First-principles data

MEAM (force field) run on Pd5Al3 (Pbam), +3% biaxial strain in the (010) plane, other dimensions held finished: energy difference ΔE with respect to the unstrained lattice = 26.73 meV per atom, ⟨σ∥⟩ (tension positive) = 9.638 GPa
LDA run on InAgO (P4/mmm) finished: ΘD (elastic) = 130.2 K
LDA (VWN) run on DyPtBi (F-43m) finished: DOS near EF (about ±0.2 eV) = 3.725 states/eV per atom, average Fermi velocity = 0.430 10⁵ m/s, degree of spin polarisation around EF = -94.52 %, maximum spin magnetic moment on a single atom = 4.747 μ_B
GFN1-xTB (tight binding) run on orthorhombic ZrTi3N4 (Cmmm, #65), (001) biaxial strain, ε = +0.8% finished: energy difference ΔE with respect to the unstrained lattice = 1.883 meV per atom, ⟨σ∥⟩ (tension positive) = 3.462 GPa